{"formula": "wurtzite AlN", "sg": "P63mc", "case": "defect pair of substitutional B on the Al site and substitutional Hf on the Al site, charge +1, atom: N with 1 B at 1.69 Å, 2 Al at 1.94 to 1.95 Å and 1 Hf at 2.05 Å, 1.7 Å from the defect", "xc": "r²SCAN", "net Bader charge on N in the ground state [e]": -2.12, "Bader charge difference Δq of N (defective minus pristine crystal) [e]": 0.28}
{"formula": "an O vacancy near the interface of amorphous SiO2 on β-Ga2O3(-201)", "case": "6.1 Å into the β-Ga2O3 from interface 2, at a site bonded to 4 Ga", "xc": "r²SCAN", "remark": "one site in one model; shallow levels aren't counted", "stable defect charge with Fermi energy at the valence band top of β-Ga2O3 [e]": 2, "stable defect charge with Fermi energy at the conduction band bottom of β-Ga2O3 [e]": 0.00}
{"formula": "reaction Si2Cl6* → 2 SiCl3* on Co/Si-terminated CoSi(100) precovered with 1.9 (Cp) per nm²", "case": "periodic surface cell of 1.56 square nanometres", "xc": "RPBE//rev-vdW-DF2", "remark": "the barrier may be far too high, as the path may not begin at the reactant's lowest pose; the clean surface's value is doubtful; the clean surface's cell may differ in width", "transition-state destabilization relative to the clean surface, both energies referenced to the gas (positive = less stable) [eV]": 1.62}
{"formula": "isolated Ti adatom on F-covered Si(111) (F bound 1:1 to the top-layer Si atoms)", "xc": "GGA-PBEsol", "remark": "the same calculation in r2SCAN+rVV10 missed its lab check on metal adatoms; the adatom is metastable, as it's lower once it enters or rearranges the surface; an idealized termination", "energy change on adsorbing an isolated atom on the surface (negative if bound) [eV]": -3.556}
{"formula": "baddeleyite (ZrO2)", "case": "defect pair of substitutional Cl on the O site and the F interstitial, charge +1, spin 1/2, on the O site with 3 Zr at a mean 2.09 Å, about C1 symmetry, nucleus: O with 4 Zr at 2.17 to 2.26 Å, 2.66 Å from the atom with the most spin", "xc": "HSE", "remark": "this charge is never the stable one", "isotropic ¹⁷O hyperfine constant A_iso [MHz]": -8.01, "¹⁷O dipolar hyperfine coupling T (A∥ = a_iso + 2T) [MHz]": -4.13, "¹⁷O CQ [MHz]": -0.80, "electric field gradient asymmetry parameter": 0.66, "∫(ρ↑ − ρ↓) dV over the atom's Voronoi cell [electrons]": 0.022, "integrated s spin density inside the atomic PAW sphere [electrons]": 0.001}
{"formula": "rock-salt MgO", "case": "defect pair of substitutional Na on the Mg site and substitutional Ti on the Mg site, charge 0, spin 1/2, about Cs symmetry, nucleus: O with 5 Mg at 2.11 to 2.13 Å and 1 Ti at 2.12 Å, 2.12 Å from the atom with the most spin", "xc": "PBEsol on HSE06 geometries", "isotropic ¹⁷O hyperfine constant A_iso [MHz]": 1.89, "¹⁷O dipolar hyperfine coupling T (A∥ = a_iso + 2T) [MHz]": -3.61, "¹⁷O CQ [MHz]": -0.71, "∫(ρ↑ − ρ↓) dV over the atom's Voronoi cell [electrons]": 0.027}
{"formula": "GaN(0001), with OH on three in four of the top Ga atoms and H2O on the rest", "case": "C atom (in C6H8N, which has no bond to the surface; bonded to 2 C and N) of reacted aniline (turned into C6H8N (with H from the slab, with no bond to the surface)), coverage 0.95 per nm²", "xc": "PBEsol ΔSCF on r²SCAN+rVV10 geometries", "remark": "its lab check passed, but had no case like this; the slab has an unscreened polarization field; the surface is metastable, as it has a lower form; the slab's own field lowers the top's lines by roughly 0.2 eV against the substrate's; other products may be lower", "EB(C 1s) (adsorbate-free surface E_vac = 0, calibrated to one experimental line) [eV]": 291.24}
{"formula": "ordered In0.25Al0.75P", "sg": "P-43m", "case": "substitutional Er on the In site, ordered phase of the alloy", "xc": "DD-RSH-CAM", "dNN(Er–P) at q = 0 [Å]": 2.63, "Δr(Er) from the lattice site, q = 0 [Å]": 0.02}
{"formula": "amorphous mixed oxide of indium, gallium and zinc in the atomic proportions 3:2:1", "case": "Ga atom (bonded to 4 O; 3.12 Å from the defect) at interstitial H (charge -1; as H on metal; nearest metals Zn at 1.7 Å, Zn at 1.8 Å, Ga at 3.1 Å, Zn at 3.1 Å and Ga at 3.2 Å)", "xc": "r²SCAN", "remark": "not checked against measurements; a learned potential made the glass; usually not the lowest form at this charge; without the cell's charged background, about 0.2 eV higher per unit of positive charge; with the core hole its sign may differ", "initial-state Ga 1s core-level binding energy shift relative to the Ga average in the defect-free film [eV]": -0.04, "Ga 1s binding energy shift without final-state effects, relative to the same atom in the absence of the defect [eV]": -0.01}
{"formula": "Nb", "sg": "Im-3m", "case": "interstitial Nb at the 1/2⟨111⟩ edge dislocation, Burgers vector 1/2⟨111⟩, line along ⟨112⟩, glide plane (110), one defect per 8.0 Å of line", "xc": "r²SCAN on PBEsol geometries", "remark": "this method missed its lab check in other metals; may not be converged with the cell's size", "defect–dislocation binding energy, positive for attraction [eV]": 3.13}
{"formula": "transition state for conversion of Ga(C2H5)2(NH2) and NH3 into Ga(C2H5)(NH2)2 and C2H6 by homogeneous vapor-phase protonolysis", "case": "on the singlet potential energy surface", "xc": "ωB97X-D3(BJ)", "absolute value of the imaginary frequency [cm⁻¹]": 1588, "Ga–H distance for the extra bond between the two reactants [Å]": 1.87, "Mayer bond order for the additional inter-reactant Ga-H bond": 0.15, "Hirshfeld charge of the first reactant fragment [e]": -0.01}
{"formula": "atomic N adsorbed on Ru(0001) precovered with 1.3 cod per nm²", "case": "1.59 nm² cell, cod: 1,5-cyclooctadiene", "xc": "rev-vdW-DF2", "smallest bond length between N of the adsorbate and Ru of the surface [Å]": 1.92}
{"formula": "diamond-cubic Ge", "sg": "Fd-3m", "case": "Bi on Ge's site next to a vacancy of Ge, at the measured lattice, charge 0, spin 1/2, about Cs symmetry, nucleus: Ge with 3 Ge at 2.47 to 2.50 Å, with the most spin, mean of 2 alike", "xc": "r²SCAN on HSE06 geometries", "remark": "probably depends on the cell's size; sensitive to the k-mesh", "∫(ρ↑ − ρ↓) dV over the atom's Voronoi cell [electrons]": 0.164}
{"formula": "In2O3 in the amorphous state", "case": "O atom (neighbours In at 2.12 Å (which has 4 O), In at 2.15 Å (6 O), In at 2.32 Å (6 O), In at 2.35 Å (6 O); 3.56 Å from the defect) at interstitial H (charge -1; as H on metal; nearest metals In at 2.0 Å, In at 2.1 Å, In at 2.4 Å, In at 2.8 Å and In at 3.3 Å)", "xc": "LAK ΔSCF on r²SCAN geometries", "remark": "not checked against measurements; a learned potential made the glass; usually not the lowest form at this charge; without the cell's charged background, about 0.2 eV higher per unit of positive charge", "XPS chemical shift ΔEb of the O 1s level relative to its mean in the defect-free film [eV]": 0.02}
{"formula": "4H-SiC", "case": "defect pair of substitutional Cl on the C site and substitutional N on the C site, 4H polytype, charge -1, spin 1/2, on the hexagonal site of C and the hexagonal site of C, about C1 symmetry, nucleus: Si with 4 C at 1.88 to 1.90 Å, 2.68 Å from the atom with the most spin", "xc": "PBEsol on HSE06 geometries", "remark": "the isotropic part lacks core polarization", "isotropic ²⁹Si hyperfine parameter A_iso [MHz]": -19.8, "anisotropic ²⁹Si hyperfine constant b (A∥ = a + 2b) [MHz]": -1.65}
{"formula": "bare NiAl(110)", "case": "ordered monolayer of the alkyne C10H18 (R-C≡CH → RCC* + ½ H2, R = octyl), 3.46 molecules per nm², 2 per cell", "xc": "rev-vdW-DF2", "remark": "this kind of calculation missed its lab check; such tilts were far too large", "mean θ_tilt (tail axis to surface normal) [degrees]": 54}
{"formula": "diamond(100)-(2×1), with one H on each dimer atom", "case": "band of the C-H stretch of CH bonded to three C (16 modes per cell), slab model with a cell area of 1.0 nm²", "xc": "GGA-PBEsol", "average bond length for the stretching mode [Å]": 1.106}
{"formula": "[CeCl2(OH)(H2O)4]⁺(aq)", "case": "spin singlet, pentagonal-bipyramidal coordination", "xc": "B3LYP-D4/C-PCM with no outer waters", "O-H bond distance (most positive H) [Å]": 0.972, "zero-point energy [kJ/mol]": 283.6, "coordination number of Ce": 7}
{"formula": "reaction Ir(MeCp)(chd)* → Ir(cyclo[CH2CHCHCHCHCH])(MeCp)* + H* on Ir(211) precovered with 7.7 NH per nm²", "case": "1.82 nm² cell, chd: 1,3-cyclohexadiene", "xc": "harmonic transition-state theory on r²SCAN+rVV10//rev-vdW-DF2", "remark": "the same calculation in rev-vdW-DF2 missed its lab check on clean surfaces' barriers; an adsorbate's ring lies on the surface, and has nearly left its metal; the barrier may be far too high, as the path may not begin at the reactant's lowest pose; the barrier may be too low, as DFT didn't follow the whole path; DFT didn't follow the whole path; may be too fast, as any rise to the separated fragments isn't counted", "log10 of the forward rate coefficient in s⁻¹ at 200 °C": -3.6, "log10 of the forward rate coefficient in s⁻¹ at 300 °C": -0.6, "log10 of the forward rate coefficient in s⁻¹ at 400 °C": 1.6}
{"formula": "antipolar orthorhombic (Pbca) ZrO2 doped with 6.25 cat.% Ba, charge-compensated by oxygen vacancies on 3.12% of the O sites", "case": "polar-phase (001) in-plane lattice, ε∥ = 0%, this phase in its lowest-energy epitaxial orientation, single quasirandom Zr30Ba2O62 supercell", "xc": "r²SCAN+rVV10", "mean qB(Ba) [e]": 1.54, "mean qB(Zr) [e]": 2.68, "mean qB(O) [e]": -1.34}
{"formula": "amorphous GaZnO_x (Ga/Zn = 5/1)", "case": "O atom (bonded to 2 Ga and 1 Zn at 1.82 to 2.05 Å), pristine, quenched model 4", "xc": "HSE06 on r²SCAN geometries", "remark": "such values missed their lab check; a learned potential made the glass", "¹⁷O C_Q [MHz]": 5.75}
{"formula": "cassiterite (SnO2)", "case": "substitutional Pd on the Sn site, net magnetization 1 μB (q = +1), 0 μB (q = 0)", "xc": "DD-r²SCAN", "remark": "the carrier changes its orbital on the way; from an extrapolated curve; such barriers missed their lab check, and real ones can be far lower", "classical h⁺ capture barrier (CCD curve crossing, q_initial = 0) [eV]": 0.01}
{"formula": "Σ3 (111)[1-10] symmetric tilt CSL boundary in CsCl-type IrAl with Al substituted by Ni", "case": "1 solute atom per 0.62 nm²", "xc": "RPBE", "remark": "not checked against measurements; the solute relaxes over 1 Å off that site", "E_seg at the most stable segregation site, relative to a substitutional site in bulk IrAl (negative if bound) [eV]": 0.45}
{"formula": "hexagonal BN", "case": "defect pair of a B-on-N antisite defect and substitutional Mg on the B site, at the measured lattice, charge 0, spin 1/2, about C1 symmetry, nucleus: Mg with 3 N at 1.92 to 2.15 Å, part of the defect, 2.28 Å from the atom with the most spin", "xc": "HSE", "remark": "the isotropic part lacks core polarization", "A_iso(²⁵Mg) [MHz]": -18.4, "anisotropic ²⁵Mg hyperfine coupling constant b (A∥ = a + 2b) [MHz]": -1.85}